Simulation summary

MS2 run on orthorhombic NiSi in #62, under 2 GPa pressure finished: density of states N(E) averaged over approximately EF ± 0.2 eV = 0.263 states/eV per atom
DFT-PBE run on Zr3Cu4Pb2 in P-62m finished: density of states N(E) averaged over approximately EF ± 0.2 eV = 0.439 states/eV per atom
DFT (LDA) run on HfTi₂V₂N₅ in #166, uniaxial [0001] strain of +0.8% finished: density of states N(E) averaged over approximately EF ± 0.2 eV = 0.508 states/eV per atom
PW91 run on MnCoPt₃Ni₃ in #99 finished: density of states N(E) averaged over approximately EF ± 0.2 eV = 1.181 states/eV per atom, spin polarisation of the electronic states near the Fermi level = -48.19 %, maximum local spin moment = 3.344 μB
DFT-PBEsol run on TiGaSb in #43, [001], [010] shear strain component = +2.25% finished: density of states N(E) averaged over approximately EF ± 0.2 eV = 0.389 states/eV per atom, strain energy Es = 1.469 meV/atom, shearing stress (τ) = 1.153 GPa
MS2 run on NbMoS₂Se₂, ultrathin sheet finished: density of states N(E) averaged over approximately EF ± 0.2 eV = 0.497 states/eV per atom
rSCAN run on delta-WC finished: density of states N(E) averaged over approximately EF ± 0.2 eV = 0.130 states/eV per atom
DFT (LDA) run on Pt₂Ir₂SiGe₃ in #6 finished: density of states N(E) averaged over approximately EF ± 0.2 eV = 0.152 states/eV per atom
DFT-PBEsol run on CuAl2-type Ta2Ni in I4/mcm finished: density of states N(E) averaged over approximately EF ± 0.2 eV = 0.991 states/eV per atom, Drude ħω_p (rms average over x, y and z) = 3.976 eV, bare in-plane plasma frequency ωp,ab = 3.715 eV, Drude plasma frequency for light polarized along c = 4.453 eV, directionally averaged resistivity–mean free path product = 9.902 10⁻¹⁶ Ω m², ab-plane ρ × λ = 11.12 10⁻¹⁶ Ω m²
RPBE run on HfTiIr2Si4 in Pm finished: density of states N(E) averaged over approximately EF ± 0.2 eV = 0.539 states/eV per atom
WC run on SnMoO₄F₂ in #47, under 2 GPa pressure finished: density of states N(E) averaged over approximately EF ± 0.2 eV = 0.236 states/eV per atom
TPSS run on PtAg in #187 finished: density of states N(E) averaged over approximately EF ± 0.2 eV = 0.385 states/eV per atom, avg. Fermi velocity vF = 8.836 10⁵ m/s